Within rev-vdW-DF2, PdAu2TiO6 [C2/m] is found to have a density of 7.75 g/cm³ and an energy above competing phases of 165 meV/atom.

Within DFT (r2SCAN), CsZrNi2P2 [P-3m1] is found to have a density of 5.69 g/cm³, an energy above competing phases of 85 meV/atom, a cohesive energy of 4.56 eV/atom and a states at Fermi level of 0.42 per eV per atom.

Within DFT (r2SCAN), Cu3Al [Pmmn] is found to have a density of 7.50 g/cm³, an energy above competing phases of -2 meV/atom, a cohesive energy of 4.02 eV/atom and a states at Fermi level of 0.32 per eV per atom.

Within DFT (r2SCAN), ordered LiGa0.9375Al0.0625O2 [R-3m] is found to have a density of 5.04 g/cm³, an energy above competing phases of 35 meV/atom and a cohesive energy of 4.74 eV/atom.

Within DFT (r2SCAN), PaCF [R-3m] is found to have a density of 9.84 g/cm³, an energy above competing phases of -5 meV/atom and a cohesive energy of 6.94 eV/atom.

YTcSi [P4/nmm] was studied in DFT (r2SCAN), where its density equals 6.20 g/cm³, its energy above competing phases equals 73 meV/atom, its cohesive energy equals 5.64 eV/atom and its states at Fermi level equals 0.74 per eV per atom.

PaCoSi3H [I4mm] was studied in DFT (r2SCAN), where its density equals 7.91 g/cm³, its cohesive energy equals 4.96 eV/atom and its states at Fermi level equals 0.231 per eV per atom.

Sr2(PO4)I [P2_1/c] was studied in DFT (r2SCAN), where its density equals 4.13 g/cm³ and its cohesive energy equals 5.40 eV/atom.